Q: What does r²SCAN give for C on O's site in monoclinic ZrO2 in P21/c (charge -2, on the O site with 4 Zr at 2.15 to 2.27 Å, atom: Zr with 6 O at 2.09 to 2.30 Å and 1 C at 2.12 Å, 2.1 Å from the defect)?
A: The Bader charge of Zr (ground state) is 2.49 e and the change in the Bader charge of Zr (from the perfect crystal) is -0.17 e.

Q: What does r²SCAN on r²SCAN+rVV10 geometries give for a Zr atom (in C11H24N3Zr; bonded to 3 N and 5 C, and to O of the surface) of reacted ZrCp(NMe2)3 (turned into C11H24N3Zr (with H from the slab, on O)) on α-cristobalite SiO2(101) surface with 4.9 single silanol groups per nm² (surface coverage 0.61 nm⁻²) (remark: other products may be lower)?
A: The Bader charge of Zr (ground state) is 2.37 e, the Bader charge of Zr (with the core hole, counting its charge) is 2.27 e and the adsorbate's gain of Bader electrons with the core hole (which overstates the charge transfer) is 0.18.

Task: estimate the r²SCAN on r²SCAN+rVV10 geometries result for a Zr atom (bonded to 4 Cl, and to N of the surface) of intact adsorbed ZrCl4 on TiN(100) (clean surface) (surface coverage 0.86 nm⁻²).
Answer: Bader charge of Zr (ground state) 2.08 e, Bader charge of Zr (with the core hole, counting its charge) 1.73 e and adsorbate's gain of Bader electrons with the core hole (which overstates the charge transfer) 1.24

Task: estimate the r²SCAN result for Ti on Hf's site in HfZrO4 in Pc (polar orthorhombic phase, Hf and Zr in alternate (001) planes, charge 0).
Answer: Bader charge of Zr (mean over 2 atoms 3.4 Å from the defect's centre) 2.67 e, Bader charge of Zr (mean over 2 atoms 3.5 Å from the defect's centre) 2.67 e, Bader charge of O (one atom 3.5 Å from the defect's centre) -1.31 e, Bader charge of Hf (one atom 3.5 Å from the defect's centre) 2.65 e, Bader charge of Hf (one atom 3.6 Å from the defect's centre) 2.65 e and Bader charge of Zr (one atom 3.7 Å from the defect's centre) 2.67 e

Task: estimate the rev-vdW-DF2 result for Zr/1H-NbS2 monolayer with one upper-face S monovacancy (one Zr atom, no substrate) (where the adatom comes to rest after approaching the upper face).
Answer: Bader charge of Zr 1.18 e, Hirshfeld moment of Zr 0.00 μB, net spin moment 0 μB, shortest Zr-S distance 2.42 Å and shortest Zr-Nb distance 2.85 Å

Task: estimate the r²SCAN result for Al-site Zr at the (11-20) prism-plane stacking fault in aluminum nitride (AlN) in P63mc (1/2[1-101] translation, in the +1 charge state).
Answer: Bader charge of Zr (on the site nearest the fault plane) 2.31 e, distance from Zr to its nearest atom (on the site nearest the fault plane) 2.042 Å, Bader charge of Zr (far from the fault) 2.31 e and distance from Zr to its nearest atom (far from the fault) 2.037 Å

Task: estimate the r²SCAN on r²SCAN+rVV10 geometries result for a Zr atom (in C8H25N4Zr; bonded to 4 N, and to O of the surface) of reacted Zr(NMe2)4 (turned into C8H25N4Zr (with H from the slab, on O)) on (OH + H)/Si(100)-(2×1) (one pair per dimer, all OH on one side of the row) (surface coverage 0.85 nm⁻²) (remark: other products may be lower).
Answer: Bader charge of Zr (ground state) 2.45 e

Task: estimate the r²SCAN result for a Zr atom (bonded to 6 O at 2.06 to 2.14 Å; 5.0 Å into the amorphous ZrO2 from the electrode's outer plane) in a stack of Pt/a-ZrO2/Pt junction with (111)-oriented electrodes (remark: one small model of the interface).
Answer: Bader charge of Zr (ground state) 2.65 e and gain of electrons on the atom with a core hole (in the bands within about 1 eV of the Fermi level) 0.08

Q: What does r²SCAN give for a Zr atom (bonded to 8 O at 2.08 to 2.57 Å; 5.4 Å into the amorphous ZrO2 from the electrode's outer plane) in a stack of non-crystalline ZrO2 confined between the (001) faces of two TiN electrodes (remark: one small model of the interface; the stack has a lower, rebuilt form)?
A: The Bader charge of Zr (ground state) is 2.68 e.

Q: What does r²SCAN give for Zr_Cu at the (111) intrinsic stacking fault in copper (Cu) in Fm-3m?
A: The Bader charge of Zr (on the site nearest the fault plane) is 1.52 e, the distance from Zr to its nearest atom (on the site nearest the fault plane) is 2.62 Å, the Bader charge of Zr (far from the fault) is 1.51 e, the distance from Zr to its nearest atom (far from the fault) is 2.618 Å and the relaxation volume (far from the fault) is 12.0 Å³.

Q: What does r²SCAN give for substitutional Zr on the Al site at the [001](110) unstable stacking fault in ruthenium aluminide (RuAl) in Pm-3m (remark: this method probably overstates the magnetism)?
A: The Bader charge of Zr (on the site nearest the fault plane) is 1.60 e, the distance from Zr to its nearest atom (on the site nearest the fault plane) is 2.517 Å, the Bader charge of Zr (far from the fault) is 1.59 e and the distance from Zr to its nearest atom (far from the fault) is 2.66 Å.

Task: estimate the r²SCAN on r²SCAN+rVV10 geometries result for a Zr atom (bonded to 4 Cl, and to 2 N of the surface) of intact adsorbed ZrCl4 on Si3N4 (amorphous, 4.3 NH2 + 4.3 NH per nm²) (surface coverage 0.86 nm⁻²) (remark: one small patch, and a learned potential made the glass; the surface is metastable, as it has a lower form; less sure, as electrons probably drifted into a level that the hole pulls down).
Answer: Bader charge of Zr (with the core hole, counting its charge) 2.31 e and adsorbate's gain of Bader electrons with the core hole (which overstates the charge transfer) 0.40

Q: What does r²SCAN give for C on O's site next to Zr on Hf's site in monoclinic HfO2 in P21/c (charge -2, on the O site with 4 Hf at 2.14 to 2.25 Å, atom: Zr with 6 O at 2.09 to 2.29 Å and 1 C at 2.10 Å, part of the defect)?
A: The Bader charge of Zr (ground state) is 2.48 e.

Task: estimate the r²SCAN on r²SCAN+rVV10 geometries result for a Zr atom (bonded to 3 N and 5 C, and to O of the surface) of intact adsorbed ZrCp(NMe2)3 on bare amorphous InGaZnO4 (coverage 0.86 per nm²) (remark: one small patch, and a learned potential made the glass; at best metastable, as a reacted form is lower).
Answer: Bader charge of Zr (ground state) 2.35 e, Bader charge of Zr (with the core hole, counting its charge) 2.21 e and adsorbate's gain of Bader electrons with the core hole (which overstates the charge transfer) 0.26

Task: estimate the r²SCAN result for Zr on C's site at the coherent twin boundary on (111) in C in Fd-3m (charge 0).
Answer: Bader charge of Zr (on the site nearest the fault plane) 1.83 e, distance from Zr to its nearest atom (on the site nearest the fault plane) 1.896 Å, Bader charge of Zr (far from the fault) 1.80 e, distance from Zr to its nearest atom (far from the fault) 1.886 Å and relaxation volume (far from the fault) 16.3 Å³

Task: estimate the r²SCAN (VASP) result for Zr on Ga's site at the antiphase boundary on (110) in GaP in F-43m (after sliding sideways from the ideal structure, charge +1).
Answer: Bader charge of Zr (on the site nearest the fault plane) 1.6 e, shortest Zr-P distance (on the site nearest the fault plane) 2.500 Å, displacement of Zr off its site (on the site nearest the fault plane) 0.89 Å, Bader charge of Zr (far from the fault) 1.8 e, shortest Zr-P distance (far from the fault) 2.505 Å and displacement of Zr off its site (far from the fault) 0.01 Å